| compound | space group | case | observed | functional | remark | conduction-band effective mass [mₑ] |
|---|---|---|---|---|---|---|
| BaSrZrSnO6 | P4/nmm | - | - | GGA-PBEsol | - | 0.31 |
| MoWO₆ | P4cc | -1% biaxial strain in the (110) plane | - | GGA-PBEsol | doubtful | 0.25 |
| Pb₆S₅Se | P3̄m1 | +4.5% biaxial strain in the (0001) plane | - | r²SCAN | - | 0.19 |
| Zr₂Pb₄Sb₂O₁₃ | Imm2 | at 9 GPa | - | GGA-PBEsol | - | 0.33 |
| GaAlIn₂SSe₃ | P3m1 | +1.6% uniaxial strain along [1-100] | - | LDA | - | 0.10 |
| high cristobalite (silica) | - | -2.4% uniaxial strain along [001] | SiO2 (amorphous): electron mass 0.5 m_e (film, tunnelling effective mass, thermally grown thin oxide, Fowler-Nordheim tunnelling) | PBE+D3(BJ) | - | 1.19 |
| TiSiO₄ (titanium orthosilicate) | P6₃mc | - | - | GGA-PBE | - | 2.86 |
| 2H-copper gallium oxide | - | +0.5% biaxial strain in the (11-20) plane | - | LDA | - | 0.48 |
| Sn₉Si₃O₁₆ | C222 | -3% biaxial strain in the (001) plane | - | r²SCAN | doubtful | 0.47 |
| CSi₂O₆ | C222 | - | - | rSCAN | - | 0.54 |
| YBe₂N₂Cl | P6̄m2 | -0.8% biaxial strain in the (0001) plane | - | GLLB-SC | - | 1.14 |
| TiZrSn₂O₆ | P4mm | - | - | SCAN | - | 1.04 |
| Al₆GaN₇ | R3m | at 5 GPa | - | GGA-PBEsol | - | 0.38 |
| paraelectric lithium niobate | R3̄c | at 8 GPa | - | GGA-PBE | - | 0.60 |
| Al₄PAs₃ | Pmm2 | +2.25% biaxial strain in the (001) plane | - | r2SCAN+D3(BJ) | - | 0.34 |
| CdCa₃Rb₄Cl₁₂ | Im3̄m | +1.5% uniaxial strain along [001], other dimensions held | - | GGA-PBEsol | - | 0.46 |
| Ni₃CdCs₄F₁₂ | R3̄m | +1.2% biaxial strain in the (0001) plane | - | GGA-PBEsol | doubtful | 7.12 |
| In₈GeSiO₁₆ | P1̄ | - | - | GGA-PBE | - | 0.22 |
| ZrHfPbBaO₆ | Pmmm | - | - | GGA-PBE | doubtful | 0.65 |
| SnGeO4 | I41md | +1.5% biaxial strain in the (001) plane | - | revPBE+D3 | - | 0.14 |
| pseudocubic cadmium indium selenide | - | +1% biaxial strain in the (001) plane, other dimensions held | unstrained CdIn2Se4 (α, P-42m): electron mass 0.15 m_e (300 K, thermoelectric power) | mBJ | - | 0.21 |
| AlGaS₃ | Cm | - | - | GGA-PBEsol | - | 0.58 |
| Ge₃Si₃N₈ | P6̄ | -3% biaxial strain in the (0001) plane | - | GGA-PBE | - | 0.41 |
| AlGaO₃ | R3c | +1.6% biaxial strain in the (0001) plane, other dimensions held | - | GLLB-SC | - | 0.36 |